PBEsol on rescaled r²SCAN geometries gives a self-supporting film (orientation (0001), thickness 0.52 nm) of Pt₂Al₃ (P3̄m1) (atomic layers: 5, termination: Al on Pt (both faces), unrelaxed first interlayer spacing: 0.97 Å, temperature: 300 K, current direction: [11̄00]) (remark: not checked against measurements) a G_ball/W (ΔEF = -0.2 eV) of 4.20 G₀/nm, a G_ball/W (ΔEF = -0.1 eV) of 5.00 G₀/nm, a G_ball/W (ΔEF = +0.1 eV) of 3.39 G₀/nm and a G_ball/W (ΔEF = +0.2 eV) of 2.67 G₀/nm. one-shot HSE06 on r²SCAN+rVV10 orbitals and geometries predicts that a vacuum-separated ZrO₂ (101) slab containing 6 cation planes and constructed from the tetragonal structure (space group P42/nmc) (indexed on a 3.6 × 3.6 × 5.2 Å cell, with 2 H2O taken up on each face, doped with 2 Gd for Zr and 1 O vacancy per 45 Å² cell, dopants in the second cation layer) (remark: the same calculation in r2SCAN+rVV10 missed its lab check; includes a lasting rearrangement of the host) has an E_seg relative to the slab center (negative favors segregation) of -0.266 eV per Gd. RPBE//rev-vdW-DF2 predicts that the reaction NH3* → NH2* + H* on Ir(111) precovered with 7.8 CO per nm² (1.03 nm² cell) (remark: not checked against measurements; the layer rearranges into a higher form than its reference, and a lower one may exist) has an energy change of the surface reaction, each species adsorbed on its own of 0.54 eV. HSE06 on r²SCAN geometries gives an O atom (neighbours Ga at 1.85 Å (which has 4 O), Ga at 1.92 Å (5 O), Ga at 2.09 Å (5 O); 3.06 Å from the defect) at an O vacancy holding one H (charge +1; as H on metal; the missing O was bonded to 1 In, 1 Ga and 1 Zn; nearest metals Ga at 1.9 Å, In at 2.2 Å, Zn at 2.2 Å, Ga at 3.4 Å and Ga at 3.6 Å) in amorphous phase of In-Ga-Zn-O with 1:4:1 cation stoichiometry (remark: such values missed their lab check; a learned potential made the glass) an oxygen-17 quadrupolar coupling C_Q of 4.98 MHz and an asymmetry parameter η of the electric field gradient tensor of 0.32. HSE predicts that aluminum at a substitutional site complexed with nitrogen at a substitutional site in diamond-cubic Ge (Fd3̄m) (at the measured lattice, charge -1, spin 1/2, about Cs symmetry, nucleus: Ge with 4 Ge at 2.45 Å, 6.2 Å from the atom with the most spin, mean of 2 alike) (remark: this charge is never the stable one) has a net unpaired spin inside the atomic Voronoi polyhedron of 0.021 electrons, a s-projected spin magnetization within the atom's PAW sphere of 0.003 electrons and a local p-channel spin population (PAW-sphere projection) of 0.009 electrons. HSE gives Si on Hf's site next to Ti on Hf's site in HfO2 (Pca21) (charge +1, spin 1/2, about C1 symmetry, nucleus: O with 1 Si at 1.86 Å and 2 Hf at 2.08 to 2.21 Å, 2.27 Å from the atom with the most spin) (remark: a lower, rearranged state exists; the electron may be partly the host's own) a ¹⁷O principal hyperfine coupling constant (smallest in magnitude) of -5.90 MHz, a principal component of A(¹⁷O) with the second-largest magnitude of -6.49 MHz, a ¹⁷O HFC principal value Aii (greatest in magnitude) of -114 MHz and a core spin-polarisation contribution to A_iso(¹⁷O) of 30.5 MHz. r²SCAN+rVV10//rev-vdW-DF2 predicts that the reaction Hf(CH3O)(MeCp)2(CH3)* → Hf(cyclo[C(CH2)CHCHCHCH])(CH3O)(MeCp)(CH3)* + H* on Si-terminated HfSi(210) (axes b < c < a) (remark: the same calculation in rev-vdW-DF2 missed its lab check) has an activation energy from the adsorbed reactant of 1.04 eV and a saddle-point energy with respect to the gaseous reactant of -1.04 eV. LAK on r²SCAN geometries gives an O atom (bonded to 3 In; 3.32 Å from the defect) at an O vacancy holding two H (charge +2; as one H on metal and a hydroxyl; the missing O was bonded to 2 In and 1 Zn; nearest metals Zn at 1.8 Å, In at 2.2 Å, In at 2.5 Å, In at 3.4 Å and In at 3.4 Å) in amorphous indium-zinc oxide (5:1 In:Zn) (remark: such values missed their lab check; a learned potential made the glass; the sign means little, as η is near 1) an oxygen-17 quadrupolar coupling C_Q of -3.81 MHz. HSE06 on r²SCAN geometries predicts that an O atom (bonded to 3 Ga and 1 Zn; 3.36 Å from the defect) at interstitial H (charge -1; as H on metal; nearest metals Ga at 1.6 Å, Zn at 1.8 Å, Ga at 3.0 Å, Ga at 3.1 Å and Ga at 3.2 Å) in amorphous gallium-zinc oxide (2:1 Ga:Zn) (remark: such values missed their lab check; a learned potential made the glass; usually not the lowest form at this charge; includes a lasting rearrangement of the glass) has an oxygen-17 quadrupolar coupling C_Q of -3.36 MHz. RPBE ΔSCF on r²SCAN+rVV10 geometries gives a surface Al atom (bonded to 6 Ru and 3 Al, and to Ru of the adsorbate; 0.1 Å below the adsorbate-free surface's top heavy atom; one of 2 alike) beside intact adsorbed (2,4-dimethylpentadienyl)(ethylcyclopentadienyl)ruthenium on bare RuAl(110) (coverage 1.00 per nm²) (remark: its lab check passed, but had no case like this; partly dissociated, with a bond stretched by over 18%; its calibration, in a metal, may not carry over) an Al 2p3/2 binding energy (referenced to the Fermi level, calibrated to one measured line) of 71.83 eV. PBEsol on HSE06 geometries gives a substitutional calcium impurity at the aluminum site complexed with a substitutional chlorine impurity at the oxygen site in alpha-Al₂O₃ (charge +2, spin 1, about C1 symmetry, nucleus: Al with 6 O at 1.80 to 2.11 Å, 5.9 Å from the atom with the most spin) (remark: the sign means little, as η is near 1) a quadrupole coupling constant CQ(²⁷Al) of -6.22 MHz. rev-vdW-DF2 predicts that SiH3SiH2SiH2 adsorbed on Ru/Si-terminated CsCl-type RuSi(110) precovered with 3.1 PF3 per nm² (cell cross-section 0.97 nm^2) (remark: an adsorbate has partly split) has a nearest surface Ru distance from adsorbate Si of 2.41 Å, a minimum Si(ads)-Si(surf) bond distance of 2.52 Å, a nearest surface Ru distance from adsorbate H of 1.73 Å, a longest Si-H bond length in the adsorbate of 1.69 Å and a longest Si–Si bond in the adsorbed species of 2.83 Å. r²SCAN+rVV10 predicts that a ferroelectric o-phase (Pca21) Hf₀.₅Zr₀.₅O₂ (001) layer between two grounded Ta-terminated TaN (111) contacts (8 cation planes thick, ordered alloy, rock-salt TaN strained to fit the film, abrupt single-domain model, polarization counted from cubic fluorite, with 1 O removed for each outermost cation at its top interface, polarized toward the top interface, at the interface that the polarization points toward) (remark: not checked against measurements; an electrode reconstructed; the film reconstructed here) has a distance between the film's outermost cation plane and the first electrode plane of 2.51 Å, an out-of-plane buckling of the electrode's atomic layer adjacent to the film of 0.46 Å and a Q_Bader/A of the electrode's nearer half of -4.13 e/nm². PBEsol on r²SCAN+rVV10 geometries predicts that an unsupported (101) nanosheet comprising 8 cationic layers of orthorhombic Pca21-ZrO₂ (top and bottom surfaces each with 3 adsorbed NH₃ per 37 Å² cell, polar direction c) (remark: not checked against measurements; includes the effect of the field from its faces' net charge; the bare film is only metastable; it may have no barrier to the lower form; only metastable) has a reaction energy per NH₃ taken up by the bare film (negative if exothermic) of -0.991 eV. r²SCAN+rVV10 gives the reaction O-SiHMe(OEt)* + O3 → O-SiMe(OEt)(OOOH)* (oxidant's insertion; following O-H* + SiHMe(OEt)2 → O-SiHMe(OEt)* + EtOH; the grafted Si is bonded to one O of the surface) on α-cristobalite SiO₂(101) terminated by 4.9 non-geminal single silanol groups per nm² (periodic surface cell, 1.63 nm²) (remark: not checked against measurements) an adsorption energy before reaction, E(adsorbed) − E(separated) of -0.33 eV, a reaction energy ΔE, separated reactants → product of -3.88 eV and a reaction energy for the lowest-energy site found, from separated reactants to product of -4.03 eV. transition-state theory on r²SCAN+rVV10 gives the etch step (*N)2(*NH)SnF + HF(g) + H2O(g) → (*N)2SnF2···*NH2 + H2O(g) (HF adding across the Sn-N back bond (to *NH), with H2O as the proton's relay; Sn in place of the reacting Si atom) on β-Si₃N₄(0001) slab capped with 6.0 NH₂/nm² and 6.0 NH/nm² (supercell cross-section 1.50 nm²) (remark: this method missed its lab check on barriers; a lower path may exist) a log₁₀[k(25 °C)/s⁻¹] for reaction from the adsorbed complex of -3.3, a log₁₀[k(250 °C)/s⁻¹] for reaction from the adsorbed complex of 3.2 and a log₁₀[k(600 °C)/s⁻¹] for reaction from the adsorbed complex of 6.7. r²SCAN with semicore states gives an O atom (bonded to 3 In and 1 Ga at 1.97 to 2.29 Å) in amorphous indium-gallium oxide (3:1 In:Ga) (no defects, quench #7) (remark: such values missed their lab check; a learned potential made the glass) an oxygen-17 quadrupolar coupling C_Q of 2.72 MHz. PBEsol ΔSCF on r²SCAN+rVV10 geometries predicts that a surface Ga atom (bonded to 3 N, and to O of the adsorbate; 0.1 Å below the adsorbate-free surface's top heavy atom; one of 5 alike) beside reacted W(CO)6 (split into C6O5W (on Ga and N) and O (on Ga)) on bare GaN(10-10) (coverage 1.01 per nm²) (remark: its lab check passed, but had no case like this; its calibration, in a metal, may not carry over; other products may be lower) has an EB(Ga 2p3/2) (adsorbate-free surface E_vac = 0, calibrated to one experimental line) of 1121.96 eV. r²SCAN ΔSCF on HSE06 geometries predicts that an O atom (bonded to 2 Al at 1.84 to 2.01 Å and 2 In at 2.06 to 2.29 Å; 4.4 Å from the defect's centre; 0.6 Å into the amorphous In3GaZn2O8 from the interface) at an O vacancy (charge +2; 1.2 Å into the amorphous Al2O3 from the interface) in a stack of amorphous In₃GaZn₂O₈ with an amorphous Al₂O₃ overlayer (remark: atoms' shifts narrowly missed their lab check; one small model of the interface; includes a wider rearrangement of the stack) has an O 1s BE shift vs. the same atom without the defect of 1.26 eV. HSE gives monoclinic HfO₂ (P21/c) with compensating vacancies on 3.12% of the O sites and 12.5 cat.% La successively filling adjacent cation planes perpendicular to the b axis of the polar phase (Hf₂₈La₄O₆₂ cell at its equilibrium lattice parameters) (remark: not checked against measurements) a one third of the trace of the optical dielectric tensor of 4.23. HSE06 on r²SCAN geometries predicts that an H atom (of a hydroxyl; nearest O at 0.983 and 1.71 Å; its O has Ga at 1.93 Å (which has 5 O), Zn at 2.02 Å (5 O), Zn at 2.14 Å (4 O)) at interstitial H (charge +1; as a hydroxyl; nearest metals Zn at 2.3 Å, Ga at 2.6 Å, Ga at 2.6 Å, Zn at 2.6 Å and Zn at 2.7 Å) in amorphous gallium-zinc oxide (1:1 Ga:Zn) (remark: such values missed their lab check, which had only other elements; a learned potential made the glass) has a ²H NMR quadrupolar coupling parameter C_Q of 0.228 MHz and an asymmetry parameter η of the electric field gradient tensor of 0.06. r²SCAN gives arsenic at a substitutional site complexed with the chlorine interstitial in diamond cubic Si (Fd3̄m) (N↑ − N↓ equivalent to 0 μB at q = +2 and 1 μB at q = +1) (remark: one charge is never the lowest (negative U); the pair isn't bound at some charges; such values missed their lab check) a 0 K emission peak width (FWHM) for capture of a CBM electron by the +2 charge state of 0.08 eV. B3LYP-D4/C-PCM gives the first-order saddle point for water cleavage of the Cd-Te bond of Cd(OH)(H₂O)₂-TeH (a cluster model of CdTe) in the aqueous phase (3 further explicit waters, in pure water, hydrolysis; at this point: Cd-Te breaks) a Cd–Te_LG distance (LG: leaving group) of 3.798 Å and an imaginary frequency (absolute value) of 35 cm-1. r²SCAN ΔSCF on r²SCAN+rVV10 geometries gives a surface O atom (bonded to 2 H and Al; donating an H bond to Br, donating an H bond to O; level with the adsorbate-free surface's top heavy atom) beside reacted HBr (split into Br (with no bond to the surface) and H (on O)) on AlN(0001) with 0.75 ML OH and 0.25 ML H₂O together capping every top Al atom (areal coverage of 1.00 per square nanometer) (remark: its lab check passed, but had no case like this; the slab has an unscreened polarization field; the surface is metastable, as it has a lower form; the slab's own field lowers the top's lines by roughly 0.55 eV against the substrate's; other products may be lower) an EB(O 1s) (adsorbate-free surface E_vac = 0, calibrated to one experimental line) of 537.60 eV. HSE predicts that the N_O substitution in amorphous HfO₂ and amorphous SiO₂ stacked between TiN(001) electrodes with 1.7 more O atoms per nm² (7.2 Å from the electrode's outer plane at interface 1 (with the amorphous HfO2), in the amorphous HfO2, at a site bonded to 3 Hf, 8.6×10¹³ per cm²) (remark: one site in one model; the charge is unsure) has a charge state at the electrode Fermi level of -1 e. HSE06 on r²SCAN geometries predicts that MgZnO2 (Pmc21) with Nb on 12.5% of the Mg sites (2.6×10²¹ cm⁻³) (ordered alloy, periodic array of neutral dopants, at the undoped r2SCAN lattice, no spin-orbit coupling) (remark: not checked against measurements) has a Fermi level relative to the conduction band minimum of the undoped host at the same electron concentration with a jellium background of 1.692 eV. HSE06 on r²SCAN geometries gives interstitial In in a-SiCN:H with 21 at.% H (average of the lowest-energy sites of the cells) (remark: not checked against measurements; the glass is a bond-switching model; the guest binds to a flaw of the glass in some cells) a trap level Et − Ev (1+/3+) of 0.69 eV. r²SCAN on r²SCAN+rVV10 geometries gives a surface Rh atom (bonded to H and 9 Rh; level with the adsorbate-free surface's top heavy atom; one of 2 alike) beside the adsorbed product of the step NH2* → NH* + H* (earlier: NH2 is adsorbed alone) on bare (111)-oriented rhodium surface (areal coverage of 1.01 per square nanometer) (remark: the product may have lower forms) a ground-state partial charge on Rh from Bader analysis of -0.02 e and a Bader charge on Rh in the core-hole state, including the charge of the hole of -0.13 e. TASK gives the O interstitial near the amorphous HfO₂/monolayer WSe₂ interface (0.2 Å into the monolayer WSe2 from interface 1, bonded to 1 Hf + 1 Se at charge 0, bonded to 3 Hf at charge -2) (remark: one site in one model; the defect moves or rebonds away from this site; its depth differs with its charge; the same calculation in HSE06 missed its lab check) a spacing of the (q/q−1) and (q+1/q) charge transition levels, U_eff = ε(q/q−1) − ε(q+1/q), at q = -1 of -3.14 eV. ωB97X-D3(BJ) gives gaseous SbCl2(NEtMe)⁺ (doublet, cation of: dichloro(ethylmethylamido)antimony) (remark: the ion is at best metastable) a max. Hirshfeld spin on any one Cl atom of 0.04 and a Hirshfeld ρ_spin(NEtMe) of 0.96. r²SCAN ΔSCF gives arsenic at a substitutional site complexed with magnesium at a substitutional site in C (Fd3̄m) (charge -1, atom: Mg with 9 C at 1.82 to 2.25 Å and 1 As at 2.16 Å, part of the defect) (remark: such values missed their lab check, which had only other elements; one k-point can split like atoms by about 0.3 eV; the frozen core may make Mg's shifts 10 to 20% too large) a Mg 2p BE shift referenced to the magnesium-on-carbon defect with charge -2 of 2.64 eV, an initial-state component of the Mg 2p XPS chemical shift, referenced to magnesium substituting for carbon in the -2 charge state of 2.58 eV and a Mg 2p XPS shift due to final-state effects (referenced to magnesium substituting for carbon in the -2 charge state) of 0.06 eV. r²SCAN gives a substitutional technetium impurity at the titanium site in rutile TiO₂ (P4₂/mnm) (N↑ − N↓ equivalent to 2 μB at q = +1 and 3 μB at q = 0) (remark: depends on the cell's size) a mass-weighted lattice relaxation ΔQ between the +1 and 0 charge states of 2.08 amu^½ Å and a max. atomic displacement, +1/0 of 0.09 Å.